| Formula | Case | Functional | Remark | Lattice thermal conductivity (LTC) at T = 200 K [W/(m·K)] | Lattice thermal conductivity (LTC) at T = 400 K [W/(m·K)] | Lattice thermal conductivity (LTC) at T = 600 K [W/(m·K)] |
|---|---|---|---|---|---|---|
| β-silicon carbide | bismuth-for-carbon substitution, q = +1, n_def = 1 × 10²⁰ cm⁻³, no scattering by free carriers | HSE06 (partly with r2SCAN force constants) + T-matrix and Boltzmann transport | the same calculation in r2SCAN missed its lab check on dopants that give free carriers; the defect's scattering is probably a little low | 177 | 132 | 104 |